Calculated properties

At the PBE level, Ti6BiSb (P-4m2) shows an E_f of -0.25 eV/atom.
According to r²SCAN+rVV10, Cu3CrCsAs2 (Pnma) has an E_f of -0.22 eV/atom.
According to r2SCAN, Sn4Ru9Ti7 (I-4) has a rigidity modulus of 105 GPa and an elastic modulus (E) of 269 GPa.
At the r2SCAN level, Ru2ThP2 (P4/nmm) shows an E_f of -1.10 eV/atom.